First-principles data

Compound, Space group, Theory, per-atom electron population of the occupied Si(3p) states, Occupied Si 3p band centre relative to EF [eV]
Mg2Ir5InSi2, P4/mbm, r2SCAN, 2.8, -5.16